compound; system; theory; result
SiO2 with the AFI framework at 270 K and 2 bar; 20% Xe in Kr, emptied to 0.02 bar; VASP (PBE-D3); "working capacity 0.421 mmol/g; share released 38.2 %"
AlPO4 (framework type CAN) at T = 339 K and p = 8 bar; 10% CF4 in N2, emptied to 0.02 bar; our DFT code (r2SCAN-D4); working capacity 0.695 mmol/g
GaPO4 (framework type CAN) at T = 365 K and p = 8 bar; 10% CF4 in N2, emptied to 0.02 bar; VASP (rev-vdW-DF2); working capacity 0.348 mmol/g
BPO4 with the AFI framework at 420 K and 7 bar; 10% CF4 in N2, emptied to 0.02 bar; VASP (PBE-D3); "working capacity 0.138 mmol/g; share released 94.0 %"